Simulation summary

PtS$_{2}$Se$_{4}$Zr$_{2}$ [P3m1] | rVV10 | lowest optical phonon at the zone centre (negative if imaginary) 24.11 cm⁻¹
As$_{3}$B$_{4}$Ga$_{2}$Sb$_{3}$ [P3m1] | PET-MAD-S 1.6 (machine-learned potential) | lowest optical phonon at the zone centre (negative if imaginary) 49.53 cm⁻¹